{"formula": "V3S(110) grown on CuInO2(01-12)", "xc": "r2SCAN+rVV10", "shortest distance across [Å]": 1.79, "interface dipole [eV]": -0.05}
{"formula": "interface of LaLuO3 with PbSnO3 on PbSnO3(001)", "xc": "a dielectric-dependent hybrid+SOC", "hole barrier from the first layer into the second [eV]": -0.142, "computed first layer's gap [eV]": 6.577, "computed second layer's gap [eV]": 3.003}
{"formula": "crystalline NbAlN2 deposited on amorphous Al2O3, with 4.5 interfacial O atoms per nm²", "xc": "r2SCAN", "remark": "a learned potential made the glass; this method failed its lab check", "effective work function [eV]": 4.581}
{"formula": "Pd3Mn on amorphous HfO2", "xc": "r2SCAN with HSE06 band edges", "remark": "a learned potential made the glass; doubtful", "hole barrier [eV]": 3.224}
{"formula": "Fm-3m AgBr(100) on Pm-3m CsHgF3(100)", "xc": "r2SCAN+rVV10", "work of separation [J/m²]": 0.59, "shortest distance across [Å]": 2.53, "interface dipole [eV]": 0.12}
{"formula": "trigonal GeO2(10-10) grown on ScAlN2(100) [wurtzite (11-20)]", "xc": "r2SCAN+rVV10", "work of separation [J/m²]": 3.25, "shortest distance across [Å]": 1.78, "interface dipole [eV]": 0.88}
{"formula": "CdSnP2(100)/AlInAs2(001) [zincblende (100)] heterostructure, lattice match 3", "xc": "r2SCAN+rVV10 with HSE06 band edges", "remark": "not checked against measurements", "valence offset (film less substrate) [eV]": -0.17, "conduction offset (film less substrate) [eV]": -0.37}
{"formula": "crystalline Ru3Al deposited on amorphous HfSiO4, with 2 interfacial O atoms per nm²", "xc": "r2SCAN with HSE06 band edges", "remark": "a learned potential made the glass; doubtful", "hole barrier [eV]": 4.027}